{"compound": "monoclinic HfO₂", "space_group": "P2₁/c", "system": "Sr_Hf-Nb_Hf complex, charge -2, spin 1/2, about C1 symmetry, nucleus: O with 1 Nb at 2.04 Å and 2 Hf at 2.06 to 2.12 Å, 2.04 Å from the atom with the most spin", "method": "PBEsol on HSE06 geometries", "¹⁷O isotropic hyperfine coupling constant [MHz]": 3.59, "electron–nuclear dipolar coupling constant T for ¹⁷O (A∥ = A_iso + 2T) [MHz]": -3.55, "Voronoi spin population of the atom [electrons]": 0.037}
{"compound": "tetragonal SrTiO3", "space_group": "I4/mcm", "system": "Ir on Ti's site, charge +2, spin 3/2, about C1 symmetry, nucleus: O with 1 Ir at 1.92 Å, 1 Ti at 2.06 Å and 2 Sr at 2.69 to 2.72 Å, 1.92 Å from the atom with the most spin", "method": "r2SCAN on HSE06 geometries", "remark": "some of the distortion may be the host's own; in a test radical the isotropic part was over 25% off the all-electron value", "¹⁷O isotropic hyperfine coupling constant [MHz]": -6.81, "electron–nuclear dipolar coupling constant T for ¹⁷O (A∥ = A_iso + 2T) [MHz]": 4.90}
{"compound": "monoclinic ZrO₂", "system": "Ta_Zr-Cl_O complex, charge +1, spin 1/2, on the O site with 3 Zr at a mean 2.09 Å, about C1 symmetry, nucleus: O with 1 Ta at 2.09 Å and 3 Zr at 2.17 to 2.26 Å, 2.09 Å from the atom with the most spin", "method": "r2SCAN on HSE06 geometries", "remark": "in a test radical the isotropic part was over 25% off the all-electron value", "¹⁷O isotropic hyperfine coupling constant [MHz]": -4.27, "electron–nuclear dipolar coupling constant T for ¹⁷O (A∥ = A_iso + 2T) [MHz]": -3.51}
{"compound": "corundum (Al₂O₃)", "system": "Zr_Al-La_Al complex, charge +2, spin 1/2, about C1 symmetry, nucleus: O with 4 Al at 1.83 to 1.97 Å, 2.73 Å from the atom with the most spin", "method": "PBEsol on HSE06 geometries", "¹⁷O isotropic hyperfine coupling constant [MHz]": -2.54, "electron–nuclear dipolar coupling constant T for ¹⁷O (A∥ = A_iso + 2T) [MHz]": -5.83, "C_Q(¹⁷O) [MHz]": 1.90, "Voronoi spin population of the atom [electrons]": 0.035}
{"compound": "beta-Ga2O3", "space_group": "C2/m", "system": "Al on Ga's site next to Fe on Ga's site, charge +1, spin 2, on the Ga site with 6 O at a mean 2.00 Å and the Ga site with 6 O at a mean 2.00 Å, about C1 symmetry, nucleus: O with 2 Ga at 1.84 to 1.94 Å and 1 Fe at 1.97 Å, 1.97 Å from the atom with the most spin", "method": "r2SCAN on HSE06 geometries", "remark": "the ground state is unsure; in a test radical the isotropic part was over 25% off the all-electron value", "¹⁷O isotropic hyperfine coupling constant [MHz]": -23.4, "electron–nuclear dipolar coupling constant T for ¹⁷O (A∥ = A_iso + 2T) [MHz]": -4.04}
{"compound": "cubic MgO", "space_group": "Fm3̄m", "system": "Va_Mg-N_O complex, charge +1, spin 1, about Cs symmetry, nucleus: O with 6 Mg at 2.07 to 2.15 Å, 3.95 Å from the atom with the most spin, mean of 2 alike", "method": "r2SCAN on HSE06 geometries", "remark": "in a test radical the isotropic part was over 25% off the all-electron value", "¹⁷O isotropic hyperfine coupling constant [MHz]": -0.75, "electron–nuclear dipolar coupling constant T for ¹⁷O (A∥ = A_iso + 2T) [MHz]": -0.46}
{"compound": "hexagonal GeO₂", "system": "Y_Ge, charge +2, spin 3/2, about C1 symmetry, nucleus: O with 1 Ge at 1.82 Å and 1 Y at 2.39 Å, 2.9 Å from the atom with the most spin", "method": "r2SCAN on HSE06 geometries", "remark": "a lower, rearranged state exists; a state with opposed spins is lower; the ground state is unsure; in a test radical the isotropic part was over 25% off the all-electron value", "¹⁷O isotropic hyperfine coupling constant [MHz]": -34.9, "electron–nuclear dipolar coupling constant T for ¹⁷O (A∥ = A_iso + 2T) [MHz]": -42.0}
{"compound": "anatase TiO₂", "system": "Hᵢ-Y_Ti complex, charge +1, spin 1/2, about Cs symmetry, nucleus: O with 3 Ti at 1.92 to 2.00 Å, 2.67 Å from the atom with the most spin, mean of 2 alike", "method": "hybrid DFT (HSE06)", "remark": "a lower, rearranged state exists", "¹⁷O isotropic hyperfine coupling constant [MHz]": -9.73, "electron–nuclear dipolar coupling constant T for ¹⁷O (A∥ = A_iso + 2T) [MHz]": -6.29, "Voronoi spin population of the atom [electrons]": 0.035, "s-orbital spin population in the atom's PAW sphere [electrons]": 0.001, "net p-electron spin within the atom's projector augmented-wave sphere [electrons]": 0.032}
{"compound": "tetragonal rutile SnO₂", "system": "N_O-F_O complex, charge +1, spin 1/2, about C2v symmetry, nucleus: O with 3 Sn at 2.05 to 2.09 Å, 2.9 Å from the atom with the most spin, mean of 4 alike", "method": "PBEsol on HSE06 geometries", "¹⁷O isotropic hyperfine coupling constant [MHz]": -0.72, "electron–nuclear dipolar coupling constant T for ¹⁷O (A∥ = A_iso + 2T) [MHz]": -4.04, "C_Q(¹⁷O) [MHz]": 6.36, "Voronoi spin population of the atom [electrons]": 0.022}
{"compound": "cubic Y2O3", "space_group": "Ia-3", "system": "Si on Y's site, charge 0, spin 1/2, on the Y site with 6 O at a mean 2.28 Å, about C1 symmetry, nucleus: O with 4 Y at 2.23 to 2.30 Å, 4.26 Å from the atom with the most spin, mean of 2 alike", "method": "PBEsol on HSE06 geometries", "remark": "this charge is never the stable one", "¹⁷O isotropic hyperfine coupling constant [MHz]": -16.0, "electron–nuclear dipolar coupling constant T for ¹⁷O (A∥ = A_iso + 2T) [MHz]": -2.73, "C_Q(¹⁷O) [MHz]": -0.96, "Voronoi spin population of the atom [electrons]": 0.057}
{"compound": "ordered Hf₀.₅Zr₀.₅O₂", "space_group": "Pc", "system": "N_O-La_Hf complex, polar orthorhombic phase, Hf and Zr in alternate (001) planes, charge +1, spin 1/2, on the O site with 2 Hf and 2 Zr at a mean 2.19 Å, about C1 symmetry, nucleus: O with 2 Hf at 2.11 to 2.25 Å and 2 Zr at 2.16 to 2.38 Å, 2.63 Å from the atom with the most spin", "method": "r2SCAN on HSE06 geometries", "remark": "this charge is never the stable one; in a test radical the isotropic part was over 25% off the all-electron value", "¹⁷O isotropic hyperfine coupling constant [MHz]": -3.79, "electron–nuclear dipolar coupling constant T for ¹⁷O (A∥ = A_iso + 2T) [MHz]": -3.16}
{"compound": "HfSiO4", "space_group": "I41/amd", "system": "Al on Si's site next to Y on Hf's site, charge -1, spin 1/2, about Cs symmetry, nucleus: O with 1 Si at 1.63 Å and 2 Hf at 2.11 to 2.29 Å, 2.73 Å from the atom with the most spin, mean of 2 alike", "method": "PBEsol on HSE06 geometries", "¹⁷O isotropic hyperfine coupling constant [MHz]": -3.54, "electron–nuclear dipolar coupling constant T for ¹⁷O (A∥ = A_iso + 2T) [MHz]": -7.57, "C_Q(¹⁷O) [MHz]": 2.44, "Voronoi spin population of the atom [electrons]": 0.046}